Simulation summary

1. tetragonal P42/nmc ZrO2 with N occupying 3.12% of anion sites and compensating V_O on 1.56% of O sites, lattice-matched to the (111) plane of the polar phase at -2% biaxial strain, in its own lowest-energy orientation, Zr32O61N2 supercell: PBEsol (remark: the same calculation in r2SCAN+rVV10 missed its lab check) energy relative to the polar orthorhombic Pca2_1 film -7.5 meV per formula unit
2. a single Sb adatom on bare InP(110): transition-state theory on PBEsol with r2SCAN+rVV10's prefactor (remark: the same calculation in r2SCAN+rVV10 missed its lab check on barriers) per-path rate constant for hopping in the direction with the second-lowest barrier at 25 °C 0.00032 s⁻¹, per-path rate constant for hopping in the direction with the second-lowest barrier at 100 °C 0.52 s⁻¹, per-path rate constant for hopping in the direction with the second-lowest barrier at 250 °C 2400 s⁻¹, per-path rate constant for hopping in the direction with the second-lowest barrier at 400 °C 260000 s⁻¹
3. diffusion of the interstitial C along the coincidence interface of Al3Sc(111) with Si-terminated 3C-SiC(111), matched at 4:13 surface cells, rotated by 13.9°, SiC strained by 4.1% and 4.1%: r2SCAN (remark: this method missed its lab check; an idealized interface) segregation energy relative to the same defect in bulk Al3Sc (negative = favourable) -0.77 eV
4. cubic ZnS, H–vacancy complex (H_i–Vac_S), q = +1, C2v: PBEsol at r2SCAN's lattice average H–Zn bond length (2 bonds of the defect H, 64-site supercell, single k-point) 1.789 Å